Simulation summary

r2SCAN+rVV10 gives HfNiSi2 in Cmcm an electronic density of states near the Fermi level (within about 0.2 eV) of 0.176 states/eV per atom.

AM05 gives NiMoTi₂ in Fm3̄m an electronic density of states near the Fermi level (within about 0.2 eV) of 0.533 states/eV per atom and a Fermi velocity averaged over the Fermi surface of 3.389 10⁵ m/s.

DFT-PBEsol gives TiSc₂C₂ in C2/m an electronic density of states near the Fermi level (within about 0.2 eV) of 0.454 states/eV per atom.

r2SCAN-L predicts that MgCdSTe in I4̄m2 has an electronic density of states near the Fermi level (within about 0.2 eV) of 0.063 states/eV per atom.

r2SCAN-L predicts that PtCuF4 in Immm (+3% uniaxial strain along [100]) has an electronic density of states near the Fermi level (within about 0.2 eV) of 0.382 states/eV per atom, a spin polarization near the Fermi level of -82.64 % and a maximum site-projected spin moment of 0.540 Bohr magnetons.

SOGGA11 gives Sn₃ZnPt₄Ce₂ in P4̄m2 ((110) in-plane biaxial strain of -0.75%) an electronic density of states near the Fermi level (within about 0.2 eV) of 1.972 states/eV per atom, a spin polarization near the Fermi level of 61.69 % and a maximum site-projected spin moment of 0.666 Bohr magnetons.

DFT (LDA) predicts that TiIr in P4/mmm (-0.8% uniaxial strain along [001]) has an electronic density of states near the Fermi level (within about 0.2 eV) of 1.014 states/eV per atom and a Fermi velocity averaged over the Fermi surface of 4.173 10⁵ m/s.

DFT-r2SCAN predicts that Co₃MnHf₂ in R3̄m ((0001) in-plane biaxial strain of -0.5%) has an electronic density of states near the Fermi level (within about 0.2 eV) of 0.626 states/eV per atom, a spin polarization near the Fermi level of -24.33 % and a maximum site-projected spin moment of 2.835 Bohr magnetons.

rev-vdW-DF2 gives CrFI₂ in Immm an electronic density of states near the Fermi level (within about 0.2 eV) of 0.163 states/eV per atom, a Fermi velocity averaged over the Fermi surface of 2.059 10⁵ m/s, a spin polarization near the Fermi level of 99.87 % and a maximum site-projected spin moment of 2.914 Bohr magnetons.

SCAN predicts that PbCa₂Ba in Cmcm has an electronic density of states near the Fermi level (within about 0.2 eV) of 0.411 states/eV per atom.

BEEF-vdW gives Al₅NiAgBa in Imm2 an electronic density of states near the Fermi level (within about 0.2 eV) of 0.314 states/eV per atom.

DFT-PBEsol predicts that NiPdScLi in F4̄3m (at the lattice parameters of MgScPdNi) has an electronic density of states near the Fermi level (within about 0.2 eV) of 0.537 states/eV per atom, a Fermi velocity averaged over the Fermi surface of 4.697 10⁵ m/s and a maximum site-projected spin moment of 0.000 Bohr magnetons.